DFT results

r²SCAN+rVV10 run on monoclinic In4BiTe2 (C2/m) finished: minimum In–In interatomic distance = 2.81 Å, minimum In–Te interatomic distance = 2.90 Å, minimum In–Bi interatomic distance = 3.00 Å
r²SCAN+U run on trigonal SrHgNiF6 (P-31c) finished: total magnetic moment per atom = 0.22 Bohr magnetons per atom
r²SCAN+U run on NaNiAsO4 (R-3) finished: average net Bader charge per Na atom = 0.91 e, average net Bader charge per Ni atom = 1.38 e, average net Bader charge per As atom = 2.79 e, average net Bader charge per O atom = -1.27 e
DFT (r2SCAN) run on orthorhombic MgZr2Rh3 (Cmmm) finished: stiffness coefficient c44 = 60.2 GPa, stiffness coefficient c55 = 63.0 GPa, stiffness coefficient c66 = 57.7 GPa
DFT (r2SCAN) run on tetragonal Ca2Pt3Al4Ge (P-4m2) finished: minimum Pt–Al interatomic distance = 2.47 Å, minimum Al–Ge interatomic distance = 2.56 Å, minimum Ca–Al interatomic distance = 3.22 Å
DFT (r2SCAN) run on trigonal Cs3KCa2F9 (P-3m1) finished: EFG V_zz (K) = -0.51 ×10²¹ V/m², asymmetry parameter of the electric field gradient at K = 0.00, unsigned quadrupole coupling constant (QCC) of K = 0.741 MHz, highest nuclear quadrupole resonance frequency of potassium = 0.370 MHz, EFG V_zz (Ca) = -0.09 ×10²¹ V/m², asymmetry parameter of the electric field gradient at Ca = 0.00
DFT (r2SCAN) run on tetragonal LaCu9Zn2 (I4_1/amd) finished: CIELAB lightness L* = 83, redness (a*) = 8, CIELAB b* = 7, CIE 1976 a,b chroma = 11
DFT (r2SCAN) run on rhombohedral La3Fe7Al2 (R-3m) finished: Al 3p orbital occupancy per atom = 2.4, occupied Al 3p band centre relative to E_F = -2.92 eV